DFT results

formula  space group  case  method  remark  result
ScN  Fm-3m  in shear on (111) along [11-2], other stresses relaxed  r2SCAN  past the first instability in r2SCAN  strain normal to the shear plane at 31.5% shear strain 7.1 %; strain normal to the shear plane at 35% shear strain 8.5 %; strain normal to the shear plane at 38.5% shear strain 9.9 %; strain normal to the shear plane at 42% shear strain 11.4 %; strain normal to the shear plane at 45.5% shear strain 12.9 %; strain normal to the shear plane at 49% shear strain 14.5 %
AlNi  Pm-3m  shear plane (001), shear direction [100], remaining stresses zero  r2SCAN  -  strain normal to the shear plane at 1.4% shear strain 0.0 %; strain normal to the shear plane at 3.5% shear strain 0.1 %; strain normal to the shear plane at 7% shear strain 0.6 %; strain normal to the shear plane at 10.5% shear strain 1.3 %; strain normal to the shear plane at 14% shear strain 2.5 %; strain normal to the shear plane at 17.5% shear strain 4.2 %